Simulation summary

| formula | space group | system | theory | remark | result |
|---|---|---|---|---|---|
| IGZO | No. 10 | Zn–W complex (Zn_{Ga}–W_{In}), Ga and Zn ordered in rows, charge 0, spin 1, on the In site with 6 O at a mean 2.19 Å, about Cs symmetry, nucleus: Zn with 4 O at 1.97 to 2.07 Å, part of the defect, 3.62 Å from the atom with the most spin | DD-PBE0 on HSE06 geometries | sensitive to the k-mesh | quadrupole coupling eQVzz/h of ⁶⁷Zn 8.33 MHz; net spin on the atom (in its Voronoi cell) 0.002 electrons |
| alpha-Al2O3 | R-3c | Ga on Al's site next to Zn on Al's site, charge 0, spin 1/2, about C1 symmetry, nucleus: Zn with 5 O at 1.91 to 2.16 Å, part of the defect, 2.26 Å from the atom with the most spin | HSE06 hybrid DFT | HSE06, which gave the structure, may spread the hole too far | quadrupole coupling eQVzz/h of ⁶⁷Zn 25.8 MHz; field-gradient asymmetry η 0.18; net spin on the atom (in its Voronoi cell) 0.057 electrons; net s spin on the atom (in its PAW sphere) -0.008 electrons; net p spin on the atom (in its PAW sphere) -0.011 electrons; net d spin on the atom (in its PAW sphere) 0.077 electrons |